Computed values

the reaction SiH2I2* → SiH2I* + I* on Ni/Si-terminated NiSi(111) precovered with 8.6 CO per nm² (1.16 nm² cell) was studied in harmonic transition-state theory on r2SCAN+rVV10//rev-vdW-DF2 (remark: the same calculation in rev-vdW-DF2 missed its lab check on clean surfaces' barriers; the layer rearranges into a higher form than its reference, and a lower one may exist), where its log10 of the reaction probability per collision from the gas (300 °C, if the layer doesn't block it) equals -22.3.